With Meep, on r²SCAN, we obtain for LiPt2Sn3 [P63/mmc, #194] a contrast of the mask's dense lines of 92.9 % and a mask's difference in best focus between two pitches of 10.4 nm.

Calculations on Ru2GaGe [Fm-3m] with Meep, on r²SCAN+rVV10 yield a contrast of the mask's dense lines of 99.3 % and a mask's difference in best focus between two pitches of 9.1 nm.

Calculations on BiIrMg [F-43m, #216] with Meep, on r²SCAN+rVV10 yield a contrast of the mask's dense lines of 97.3 % and a mask's difference in best focus between two pitches of 5.1 nm.

With Meep, on r²SCAN, we obtain for Ir2LaOs2Si4Sr [P4mm, #99] a contrast of the mask's dense lines of 97.4 % and a mask's difference in best focus between two pitches of 5.7 nm.

Calculations on MAB phase AlB2Mo2 [Cmmm, #65] with Meep, on r²SCAN+rVV10 yield a contrast of the mask's dense lines of 97.4 % and a mask's difference in best focus between two pitches of 5.3 nm.

With Meep, on r²SCAN, we obtain for B2FeW2 [Immm, #71] a contrast of the mask's dense lines of 94.9 % and a mask's difference in best focus between two pitches of 5.5 nm.

With Meep, on r²SCAN+rVV10, we obtain for half-Heusler BiLuPt a contrast of the mask's dense lines of 92.7 % and a mask's difference in best focus between two pitches of 6.5 nm.

Calculations on GaGeIr2 [Pmn21, #31] with Meep, on r²SCAN+rVV10 yield a contrast of the mask's dense lines of 97.0 % and a mask's difference in best focus between two pitches of 5.5 nm.

Calculations on La9BiP6S2 [P-3m1] with Meep, on r²SCAN yield a contrast of the mask's dense lines of 96.5 % and a mask's difference in best focus between two pitches of 5.9 nm.

With Meep, on r²SCAN, we obtain for cubic cobalt monogermanide a contrast of the mask's dense lines of 92.4 % and a mask's difference in best focus between two pitches of 7.2 nm.

Calculations on Al3Ru [I4/mmm, #139] with Meep, on r²SCAN yield a contrast of the mask's dense lines of 92.3 % and a mask's difference in best focus between two pitches of 7.5 nm.

With Meep, on r²SCAN, we obtain for B2InIr5Lu2 [Cmmm, #65] a contrast of the mask's dense lines of 96.8 % and a mask's difference in best focus between two pitches of 5.1 nm.